First-principles data

B3LYP-D4/C-PCM with 12 explicit outer waters predicts that aqueous [Fe(C2H4NO2)2(H2O)2]⁺ (octahedral, sextet, ligand bound by 2 amine N and 2 carboxyl O; ligand, in any protonation state: glycinate) has a ⟨r(Fe–O_carboxyl)⟩ of 1.994 Å, a Fe–N(ligand amine) distance (mean) of 2.152 Å, an average Fe–Ow bond distance of 2.062 Å, a number of H-bonds donated by the solute to the outer waters of 8 and a nHB accepted from outer-shell waters of 3.